Calculated properties

Compound  Space group  Functional  Formation energy per atom [eV/atom]
AgPtMg₄  C2/m, monoclinic  r²SCAN  -0.4
In₂LiS₃Br  R-3m, rhombohedral  r²SCAN  -1.0
Np₂RbCl₈  P-1, triclinic  r2SCAN+rVV10  -2.4
Rb2MgBr4  P21/m  r2SCAN+rVV10  -1.9
FeYB₁₄  Imma, orthorhombic  r²SCAN  -0.2
YCsP₂Se₅S₂  C2, monoclinic  r2SCAN+rVV10  -0.9
Mn₃Rb₆Br₁₄  P3, trigonal  r2SCAN+U+rVV10  -1.5
NpRb₂O₂F₄  C2/m, monoclinic  r²SCAN  -3.2